Simulation summary

Calculations on a (11-20)-oriented surface of Au2AlSn (P-6m2, #187) (6.1 Å slab) with PBEsol yield an E_surf of 0.9 J m-2.
With PBE, we obtain for a sheet of YCBr a density of states within about 0.4 eV of the Fermi energy of 0.237 states/eV per atom.
Calculations on NbS2Cl2 (C2/m, #12) with optB88-vdW yield a calculated maximum bandgap in the neighbourhood of the Fermi energy of 1.343 eV and a calculated E_gap (HOMO-LUMO) of 1.343 eV. In experiments on it, the band gap is 1.89 eV (single crystal, 298 K, indirect, optical absorption).
Calculations on gamma-cuprous iodide (F-43m, #216) with PBEsol yield a calculated band gap Eg of 1.1 eV. Experiment gives it a band gap of 2.95 eV (sphalerite, 298 K, direct).
With MACE-MPA-0 (machine-learned potential), we obtain for Ga8PN5As2 (Imm2) a shear modulus (VRH average) of 31.32 GPa, a modulus of elasticity (Hill average) of 82.32 GPa, a highest zone-center phonon frequency of the computed cell of 393.3 cm⁻¹ and an excess enthalpy over a mechanical mixture of Amm2 Ga4P3As and Amm2 Ga4N3As of 56.21 meV/atom.
With MACE-MPA-0 (machine-learned potential), we obtain for V_Te^{×} (next to 4 Hf) in a sheet of hafnium tritelluride (HfTe3) (Hf-rich limit, 32-atom supercell) a formation enthalpy of 0.7 eV.
Calculations on AuCu3Sn4 (C2/m, #12) with PET-OMat-S (machine-learned potential) yield a V/N of 21 Å3/atom.
Calculations on Mn2GaAl2Ge (P4mm, #99) with LDA yield a density of states within about 0.4 eV of the Fermi energy of 0.445 states/eV per atom, a spin polarisation of the electronic states near the Fermi level of -10.60 % and a maximum site-projected spin moment of 2.224 μB.
Calculations on Ti_Zr (site 3 of 3) in HfZrN2 (P3m1, #156) (x_Ti = 16.7%) with PBE yield a lattice constant a of 3.209 Å, a c-axis length of 15.75 Å, an average nearest-neighbor distance at the 6-coordinate dopant site of 2.206 Å and a ΔV/V (per-atom volumes) of -1.685 %.
With HSE06, we obtain for a sheet of AuCuO4F2 (C2) (2 layers) a calculated band gap Eg of 2.0 eV.
With PET-MAD-S 1.6 (machine-learned potential), we obtain for a (11-20)-oriented surface of CoAlO3 (R-3, #148) (9.6 Å slab) an E_surf of 2.3 J m-2.
Calculations on Ge2Sb4SeTe7 (Cm, #8) with rev-vdW-DF2 yield a lattice constant a of 27.36 Å, a b of 4.251 Å, a c-axis length of 7.370 Å, a density of 6.243 g/cm3, a mean nearest-neighbor separation of 2.948 Å and a β (conventional cell) of 95.16 deg.
Calculations on V_Zr^{×} in zirconium disilicide (ZrSi2) (Cmcm, #63) (Si-rich limit, 54-atom supercell) with LDA (remark: doubtful: it includes the strain energy of another functional's geometry) yield a formation enthalpy of 1.9 eV.
Calculations on hcp elemental silver (P63/mmc, #194) with BLYP yield a density of states within about 0.2 eV of the Fermi energy of 0.270 states/eV per atom and a Fermi-surface average of vF of 13.86 10⁵ m/s.
With PET-MAD-S 1.6 (machine-learned potential), we obtain for a (11-20)-oriented surface of CdZnTe2 (P3m1, #156) (4.4 Å slab) an E_surf of 0.2 J m-2.
Calculations on Al_Ge in Y2Ti2GeSi (P4mm, #99) (1 out of 4) with PET-OMat-S (machine-learned potential) yield a substitution energy of 1.5 eV.